Within SCAN, H8Se3Sr8Te [C2/m, #12] (remark: doubtful: it includes the strain energy of another functional's geometry) is found to have a Sr2TeH2–Sr2SeH2 mixing energy (I4/mmm endmembers as reference) of 6.974 meV/atom.
Sr4TeSeH4 [P2/m] was studied in hybrid DFT (HSE06), where its Sr2TeH2–Sr2SeH2 mixing energy (I4/mmm endmembers as reference) equals 10.67 meV/atom.